Calculated properties

[PBEsol] ReSSe, 2D sheet: work function = 4.25 eV
[PBEsol] Hf4S3Te3Se2, 2D sheet, in-plane strain: +1%, biaxial: work function = 5.00 eV
[PBEsol] MoReTe4, 2D sheet, uniaxial strain of +1.6% parallel to the shortest primitive vector: work function = 4.41 eV
[PBE] ReWS3Se, 2D sheet (remark: doubtful): work function = 4.45 eV
[PBE] MgSiS3, sheet (remark: doubtful): work function = 6.88 eV
[RPBE] ZrSnSe4, 2D sheet: work function = 5.72 eV
[HSE06] Pt2SeTe, 2D sheet, lattice parameters set to Pt2STe values (remark: doubtful: this k-mesh is coarse for a metal): work function = 4.81 eV
[PBEsol] TaSnS3Se, 2D sheet, in-plane strain: +2%, biaxial (remark: doubtful): work function = 5.43 eV
[LDA] NbSe2, 2D sheet, in-plane strain: +1.5%, biaxial: work function = 5.83 eV
[PBEsol] TiNI, 2D sheet, uniaxial strain of +1% parallel to the shortest primitive vector: work function = 5.43 eV
[PW91] VOCl, sheet: work function = 5.30 eV
[PBE] GeSc2SeTe3, sheet (remark: doubtful): work function = 4.85 eV
[PBEsol] TiS2, 2D sheet: work function = 5.76 eV
[PBE] NbSSe, sheet, +1.5% biaxial strain in its plane (remark: doubtful): work function = 5.89 eV
[PBEsol] MoReSe4, 2D sheet: work function = 4.32 eV
[HSE06] MnFeTe2, 2D sheet (remark: doubtful: this k-mesh is coarse for a metal): work function = 4.81 eV
[PBE] Zr2SnPtTe8, 2D sheet: work function = 4.92 eV
[PBE] VSnSe3S, 2D sheet, in-plane strain: +1.6%, biaxial: work function = 5.50 eV
[PBEsol] ZnAl2Se4, 2D sheet (remark: doubtful): work function = 3.33 eV
[PBEsol] TaSe2, 2D sheet: work function = 5.43 eV
[PBE] In2Sb2SeTe5, 2D sheet (remark: doubtful): work function = 4.97 eV
[r2SCAN] Sn2WCrS8, 2D sheet, in-plane strain: +4.5%, biaxial (remark: doubtful): work function = 4.15 eV
[HSE06] VS2, 2D sheet, in-plane strain: -2.4%, biaxial (remark: doubtful: this k-mesh is coarse for a metal): work function = 5.30 eV
[r2SCAN] Ta2CTe2, 2D sheet: work function = 4.33 eV